Calculated properties

| Formula | Space group | Method | Result |
|---|---|---|---|
| MgZnSn2As4 | I-4, #82 | r2SCAN+rVV10 shifted to the HSE06 gap | n(0) 3.31; ion-clamped dielectric constant 11.0; refractive index n (λ = 589 nm) 4.06; optical anisotropy Δn in the long-wavelength limit 0.005; birefringence value (Δn) at λ = 589 nm 0.036; direct absorption onset at α = 1 μm⁻¹ 1.05 eV |
| C8H2Mn2O6 | R-3, #148 | r2SCAN+rVV10 | ab-plane effective electron mass 28 m₀; effective electron mass in the c direction 17 m₀ |
| CaEu2UO6 | P21/c, #14 | r2SCAN meta-GGA | D(EF) with spin-orbit interaction 1.15 per eV per atom |
| Hf2FeCu | Fm-3m | r2SCAN meta-GGA | PDOS(EF) of hafnium 5d orbitals per eV per atom of Hf 0.67; PDOS(EF) of iron 3d orbitals per eV per atom of Fe 0.55; PDOS(EF) of copper 3d orbitals per eV per atom of Cu 0.16 |
| C22H30O6S2 | P-1, #2 | r2SCAN+rVV10 | me* 15.00 m₀ |
| Ba3Sc2Cr2As2O5 | I4/mmm, #139 | r2SCAN meta-GGA | logarithmic derivative of the magnetic moment with respect to volume 0.46; bulk modulus −V(∂P/∂V) 82.9 GPa |
| TlCl4 | C2/m | r2SCAN+rVV10 | hole DOS effective mass 10 m₀; valence-band effective DOS at 300 K 7.9e+20 cm^-3; energy offset between the first and second valence bands 0.03 eV |
| SrIrGa5 | P4/mmm, #123 | r2SCAN meta-GGA | interband contribution to ε2 at 3 eV 12; interband contribution to ε2 at 5 eV 6.6 |
| BaSc2Ge3O10 | P21/m, #11 | r2SCAN meta-GGA | n(Ba 5p) per atom summed over filled states 5.9; occupied Ba 5p band center relative to the valence band maximum -10.00 eV; n(Sc 3d) per atom summed over filled states 1.1; occupied Sc 3d band center relative to the valence band maximum -2.39 eV; n(Ge 4s) per atom summed over filled states 0.5; occupied Ge 4s band center relative to the valence band maximum -6.76 eV |
| Ir2VSi | P4/mmm, #123 | r2SCAN meta-GGA | minimum iridium–silicon bond distance d_min 2.48 Å; minimum iridium–vanadium bond distance d_min 2.77 Å |
| TaCrFe4 | P-3m1, #164 | r2SCAN meta-GGA | ρλ product along the least favorable axis 20.8 ×10⁻¹⁶ Ω m²; current spin polarisation P 26 % |
| BaCa4Rh | C2/c, #15 | r2SCAN meta-GGA | g(EF) 0.69 per eV per atom |
| palmierite-type Sr3V2O8 | - | r2SCAN meta-GGA | elastic constant C11 127 GPa; elastic constant C12 54.3 GPa; elastic constant C13 67.9 GPa; elastic constant C33 215 GPa; elastic constant C44 34.7 GPa; elastic constant C14 -3.0 GPa |
| SrEuSi2N4 | I-4, #82 | r2SCAN meta-GGA | spin splitting between the valence band edges 2.13 eV; energy separation between the spin-up and spin-down conduction band minima 0.48 eV |
| SrLa2Ag6 | P6/mmm | r2SCAN meta-GGA | interband contribution to ε2 at 3 eV 5.7; interband contribution to ε2 at 5 eV 5.4 |
| Ti2TaZn | P4/mmm, #123 | r2SCAN meta-GGA | modulus of the Ti atomic spin moment with SO coupling 1.02 μB |